## OH-terminated α-cristobalite SiO2(101) bearing 4.9 single Si–OH groups per square nanometer, C atom (in C2H7O3Si; bonded to 3 H and O; one of 2 alike) of the adsorbed product of the step O-Si(nPr)(OMe)2* + H2O → O-Si(OH)(OMe)2* + C3H8 (earlier: Si(nPr)(OMe)3 binds at O-H and loses OMe as MeOH), coverage 0.61 per nm²
HSE06 ΔSCF on r2SCAN+rVV10 geometries results
remark: not checked against measurements; the product may have lower forms
core-level C 1s binding-energy shift (relative to C bonded to 3 H and O in gaseous Si(nPr)(OMe)3, a mean over 3 such atoms): -0.03 eV

## amorphous InGaZnO_x (In/Ga/Zn molar ratio 1/3/2), Zn atom (bonded to 5 O and 1 H; to 5 O without the defect; 2.07 Å from the defect) at an O vacancy holding two H (charge +2; as one H on metal and a hydroxyl; the missing O was bonded to 2 Ga and 2 Zn; nearest metals Zn at 1.5 Å, Ga at 1.9 Å, Zn at 2.2 Å, Ga at 2.3 Å and Ga at 3.3 Å)
HSE06 on r2SCAN geometries results
remark: such values missed their lab check; a learned potential made the glass
⁶⁷Zn quadrupolar coupling constant C_Q: 18.8 MHz

## *Ta(CH3)3Cl2 decomposition to *Ta(CH3)2Cl2 + *CH3 over the Al-terminated (110) facet of Al3Ta already covered by 17.9 Ta adatoms per nm², 1.4 nm² cell
harmonic transition-state theory on optB88-vdW//rev-vdW-DF2 results
remark: the same calculation in rev-vdW-DF2 missed its lab check on clean surfaces' barriers; may be too fast, as any rise to the separated fragments isn't counted; DFT didn't follow the whole path; further bonds break past the saddle
log10 of the fraction of gas-phase collisions with the surface that lead to reaction at 300 °C: 0.0

## monoclinic zirconia, N at an interstitial site, net spin 1 μB at charge +4 and 0 μB at charge +3, in a metastable form at charge +4
HISS results
remark: one charge is never the lowest (negative U)
mass-weighted atomic displacement between the relaxed +4 and +3 charge states: 2.77 amu^½ Å
maximum ionic displacement between the +4 and +3 charge states: 0.17 angstrom

## (100) surface of β-ZrF4 with one ZrF4 unit added, reaction Zr* + 4 F* + 2 CO(g) → ZrF4(CO)2(g) at the added Zr atom (originally bonded to 6 F), 1.54 nm² cell
RPBE//r2SCAN+rVV10 results
remark: not checked against measurements
overall reaction energy per atom removed: -0.34 eV

## hydroxylated hexagonal La2O3(0001), with 10.0 OH per nm², Si atom (in SiH3; bonded to 3 H, and to O of the surface) of the adsorbed product of the step O-H* + SiH3(NiPr2) → O-SiH3* + HNiPr2, coverage 0.83 per nm²
r2SCAN ΔSCF on r2SCAN+rVV10 geometries results
remark: not checked against measurements; one of several forms of this termination; the surface is metastable, as it has a lower form; the product may have lower forms
initial-state contribution to the Si 2p3/2 core-level shift relative to Si bonded to 3 H and N in gaseous SiH3(NiPr2): -0.33 eV

## gas-phase reaction between TiF4 and GeH2 yielding the insertion product Ti(GeH2F)F3
ωB97M-V//ωB97X-D3(BJ) results
remark: this method missed its lab check on transition metals' reaction enthalpies; the bond is only partly broken in the product
ΔrH(298 K): -42.6 kJ mol⁻¹
ΔrG(100 °C, 1 bar): 9.2 kJ mol⁻¹
ΔrG(200 °C, 1 bar): 23.5 kJ mol⁻¹
ΔrG(300 °C, 1 bar): 37.5 kJ mol⁻¹
ΔrG(400 °C, 1 bar): 51.5 kJ mol⁻¹

## Ni2Al3 (P-3m1), cleavage on the (11-20) plane, D513 structure, cut between atomic planes 2.00 Å apart, with Ni and Al outermost on both sides
RPBE on rescaled r2SCAN geometries results
remark: not checked against measurements
Griffith work of fracture after relaxation in a 1×1 in-plane cell (both fracture surfaces together): 3.07 J m-2
ideal work of separation W_sep to create two unrelaxed surfaces: 3.12 J m-2
critical stress σc for rigid cleavage, estimated at the r²SCAN peak-stress opening: 22.0 GPa

## glassy In2O3, reaction In-O + NH3 → In-NH2 + H-O of one molecule with one In-O bond, at one 2.21 Å bond picked for a low transition state, with the attacked In bonded to 5 O, and the leaving O to 4 In at angles of 86°, 94° and 146° to the bond
transition-state theory on r2SCAN+rVV10 results
remark: not checked against measurements; a learned potential made the glass; other bonds change too; may be several orders of magnitude too high; the search is unsure in glasses with a metal; counted from a lower form of the glass; no tunnelling or back reaction
log10(r/s⁻¹) for the per-bond rate r at 25 °C and an equilibrium gas pressure of 1 bar: -8.9

## non-crystalline Co35Ti65, melt-quenched, begun with parallel moments
GGA-PBEsol results
remark: a learned potential made the glass
approximate cobalt share of the summed partial densities of states at the Fermi energy: 32 %
approximate titanium share of the summed partial densities of states at the Fermi energy: 68 %

## the reaction Ir(MeCp)(chd)* → Ir(cyclo[C(CH2)CHCHCHCH])(chd)* + H* on Ir(211) precovered with 7.7 CO per nm², 1.82 nm² cell, chd: 1,3-cyclohexadiene
rev-vdW-DF2 results
remark: this method missed its lab check on clean surfaces' barriers; it binds differently on the clean surface
transition-state destabilisation relative to the clean surface, both energies referenced to the gas (positive = less stable): 2.25 eV

## gaseous WO2(NEt2)2, name: bis(diethylamido)dioxotungsten
binary-encounter-Bethe (BEB) theory on G0W0 levels//ωB97X-D3(BJ) results
remark: not checked against measurements
electron-impact TICS at 70 eV: 35.8 Å²
electron-impact TICS at 100 eV: 35.2 Å²
electron-impact TICS at 200 eV: 28.3 Å²
electron-impact TICS at 500 eV: 16.8 Å²
electron-impact TICS at 1000 eV: 10.2 Å²

## amorphous InGaZnO_x (In/Ga/Zn molar ratio 1/2/1), In atom (bonded to 5 O; 3.64 Å from the defect) at an O vacancy holding two H (charge +2; as one H on metal and a hydroxyl; the missing O was bonded to 2 Ga and 1 Zn; nearest metals Ga at 1.6 Å, Zn at 2.7 Å, Ga at 2.8 Å, Ga at 2.8 Å and Ga at 3.1 Å)
LAK on r2SCAN geometries results
remark: such values missed their lab check, which had only other elements; a learned potential made the glass
QCC C_Q for In-115: 133 MHz

## MgO (magnesium oxide), Ti–vacancy defect pair (Ti(Mg)–V(Mg)), charge -2, spin 1, about C2v symmetry, nucleus: O with 5 Mg at 1.98 to 2.05 Å, 3.65 Å from the atom with the most spin, mean of 2 alike
r2SCAN on HSE06 geometries results
remark: in a test radical the isotropic part was over 25% off the all-electron value
isotropic hyperfine parameter a for ¹⁷O: -0.13 MHz
uniaxial hyperfine constant b of the oxygen-17 nucleus (A∥ = a + 2b): -0.25 MHz

## wet-chemical oxidation by aqueous H2SO5 of the Si-Si bond of SiHF-Si on a Si(100)-like edge of a 10-atom Si cage cluster passivated with H, 3 further explicit waters, etchant at 1 mol/L, its parts already together, multistep oxidation
ωB97M-V/SMD//B3LYP-D4 results
remark: this method missed its lab check; the change with temperature is unreliable
Gibbs free energy barrier at 80 °C (largest rise from the reactants or any preceding minimum): 102.3 kJ mol⁻¹
log10 of the Eyring rate constant per bond (s⁻¹) at 80 °C and 1 M preassociated etchant: -2.3
Gibbs free energy barrier at 130 °C (largest rise from the reactants or any preceding minimum): 112.3 kJ mol⁻¹
log10 of the Eyring rate constant per bond (s⁻¹) at 130 °C and 1 M preassociated etchant: -1.6

## HCOOH(ad) → COOH(ad) + H(ad) on Cp/Rh(111) (Cp precoverage 1.3 × 10¹⁴ cm⁻²), 1.57 nm² cell
optB88-vdW//rev-vdW-DF2 results
remark: not checked against measurements
reaction energy E_rxn, non-interacting separate adsorbates: -0.64 eV

## zinc-blende GaP (F-43m), vacancy of P next to interstitial H, charge +1, spin 1/2, about Cs symmetry, nucleus: Ga with 3 P at 2.34 to 2.37 Å, with the most spin
PBEsol on HSE06 geometries results
remark: this charge is never the stable one
net spin within the atom's Voronoi cell: 0.258 electrons

## reaction MoO2Br2(g) + 9/2 N2H4(g) → MoN(s) + Br2(g) + 7 H2(g) + 4 N2(g) + 2 H2O(g)
RPBE//rev-vdW-DF2 results
remark: this method missed its lab check, putting depositions too far uphill
E_elec(products) − E_elec(reactants): -0.43 eV
ΔG_rxn (200 °C, each gas at 1 bar): -7.24 eV
ΔG_rxn (300 °C, each gas at 1 bar): -8.28 eV
ΔG_rxn (400 °C, each gas at 1 bar): -9.34 eV

## HfZrO4 (Pc), Al on Hf's site next to Ti on Hf's site, polar orthorhombic phase, Hf and Zr in alternate (001) planes, charge 0, spin 1/2, about C1 symmetry, nucleus: Ti with 7 O at 1.84 to 2.71 Å, part of the defect, 2.71 Å from the atom with the most spin
r2SCAN on HSE06 geometries results
remark: a lower, rearranged state exists
net spin within the atom's Voronoi cell: -0.005 electrons

## first transition state in the aqueous cleavage of the Si-Br bond of Si(SiH3)3-Br (a cluster model of silicon after a halogen's etch) by acid hydrolysis with H3O⁺, 2 further explicit waters, etchant at 1 mol/L, associative path; at this point: Si-O forms
ωB97M-V/SMD//B3LYP-D4 results
Wiberg bond index (WBI) for the Si-Br bond to the departing group: 0.83
partial charge on the central Si from IAO population analysis: 0.13 e
partial charge on the leaving bromine from intrinsic atomic orbital analysis: -0.31 e

## non-crystalline Ga-Zn oxide of metal composition Ga:Zn = 1:1, O atom (bonded to 3 Ga at 1.85 to 1.98 Å), defect-free, quenched sample 5
r²SCAN results
remark: such values missed their lab check; a learned potential made the glass
nuclear quadrupole coupling constant C_Q of ¹⁷O: 5.32 MHz
EFG tensor asymmetry: 0.31

## gas-phase abstraction from In(CH3)3 by atomic fluorine to form In(CH2)(CH3)2 and HF
PBE0-D3(BJ)//ωB97X-D3(BJ) results
remark: the same calculation in ωB97M-V missed its lab check on activation energies; the saddle lies below the separated products
doublet TS enthalpy relative to isolated reactants (T = 298 K): -167.6 kJ mol⁻¹

## a 3-atom Mg cluster on TiN(111), with a full layer of O in the places of the next N, lowest form found, unreacted with the surface
r2SCAN+rVV10 results
remark: this method missed its lab check; an idealized termination
binding energy per atom relative to isolated adatoms (positive = bound): -0.23 eV
E_(N−1) + E1 − EN (adsorbed clusters and isolated adatom): -0.27 eV
formation energy per atom relative to the bulk metal: -0.72 eV
average energy per atom needed to remove all atoms of the cluster from the surface to vacuum as free atoms: 2.54 eV

## diffusion of the interstitial H along the coincidence interface of NiAl(110) with Ta-terminated WC-type TaN(0001), matched at 13:20 surface cells, rotated by 16.1°, TaN strained by 1.5% and -0.6%
RPBE results
remark: the same calculation in r2SCAN missed its lab check; an idealized interface
migration activation energy Ea,m parallel to [001]: 0.58 eV
migration activation energy Ea,m parallel to [1-10]: 0.58 eV
lowest activation energy for migration along the boundary minus that in the bulk: 0.09 eV
migration barrier in the easiest direction minus the bulk's, plus the segregation energy: -0.74 eV